Simulation summary

Compound & Space group & Functional & E$_{form}$ [eV per atom] \\
\hline
V$_{4}$Mo$_{2}$Al$_{3}$C$_{3}$ & C2/c, #15 & DFT-r2SCAN & -0.46 \\